First-principles data

rev-vdW-DF2 run on MoO2Br adsorbed on Mo/Si-terminated tetragonal MoSi2(110) (remark: this method missed its lab check on binding energies) finished: ΔG_ads (harmonic approximation, 200 °C, 10 Pa) = -3.17 eV, ΔG_ads (harmonic approximation, 300 °C, 10 Pa) = -2.87 eV, ΔG_ads (harmonic approximation, 400 °C, 10 Pa) = -2.58 eV
optB88-vdW//rev-vdW-DF2 run on CH3CHNCH3 adsorbed on the NiSi (010) facet terminated by nickel and silicon (b axis shortest, c axis longest) (remark: the same calculation in rev-vdW-DF2 missed its lab check on binding energies) finished: ΔG_ads (harmonic approximation, 200 °C, 10 Pa) = -0.78 eV, ΔG_ads (harmonic approximation, 300 °C, 10 Pa) = -0.49 eV, ΔG_ads (harmonic approximation, 400 °C, 10 Pa) = -0.21 eV
RPBE//rev-vdW-DF2 run on CH3CCH adsorbed on Ir(100) (remark: the same calculation in rev-vdW-DF2 missed its lab check on binding energies) finished: ΔG_ads (harmonic approximation, 200 °C, 10 Pa) = -1.40 eV, ΔG_ads (harmonic approximation, 300 °C, 10 Pa) = -1.13 eV, ΔG_ads (harmonic approximation, 400 °C, 10 Pa) = -0.86 eV
rev-vdW-DF2 run on HiPr-amd adsorbed on Al/Cu-terminated η2-CuAl(001) (axes b < c < a), HiPr-amd: N,N'-diisopropylacetamidine (remark: this method missed its lab check on binding energies) finished: ΔG_ads (harmonic approximation, 200 °C, 10 Pa) = -0.36 eV, ΔG_ads (harmonic approximation, 300 °C, 10 Pa) = -0.03 eV, ΔG_ads (harmonic approximation, 400 °C, 10 Pa) = 0.30 eV
optB88-vdW//rev-vdW-DF2 run on Al(iPr-amd)(CH3)2 adsorbed on Al/Cu-terminated θ-CuAl2(101), iPr-amd: N,N'-diisopropylacetamidinate (remark: the same calculation in rev-vdW-DF2 missed its lab check on binding energies) finished: ΔG_ads (harmonic approximation, 200 °C, 10 Pa) = 0.46 eV, ΔG_ads (harmonic approximation, 300 °C, 10 Pa) = 0.79 eV, ΔG_ads (harmonic approximation, 400 °C, 10 Pa) = 1.11 eV
optB88-vdW//rev-vdW-DF2 run on CH3C(CH2)OH/Pt(111) (remark: the same calculation in rev-vdW-DF2 missed its lab check on binding energies) finished: ΔG_ads (harmonic approximation, 200 °C, 10 Pa) = -0.16 eV, ΔG_ads (harmonic approximation, 300 °C, 10 Pa) = 0.12 eV, ΔG_ads (harmonic approximation, 400 °C, 10 Pa) = 0.39 eV
r²SCAN+rVV10//rev-vdW-DF2 run on Al(CH3)2Cp adsorbed on Al-terminated D023-ZrAl3(110) (remark: the same calculation in rev-vdW-DF2 missed its lab check on binding energies; some starts fell apart, so it may be short-lived) finished: ΔG_ads (harmonic approximation, 200 °C, 10 Pa) = -0.11 eV, ΔG_ads (harmonic approximation, 300 °C, 10 Pa) = 0.19 eV, ΔG_ads (harmonic approximation, 400 °C, 10 Pa) = 0.48 eV
RPBE//rev-vdW-DF2 run on NiI2/NiAl(100) (Al-terminated) (remark: the same calculation in rev-vdW-DF2 missed its lab check on binding energies) finished: ΔG_ads (harmonic approximation, 200 °C, 10 Pa) = -2.92 eV, ΔG_ads (harmonic approximation, 300 °C, 10 Pa) = -2.65 eV, ΔG_ads (harmonic approximation, 400 °C, 10 Pa) = -2.38 eV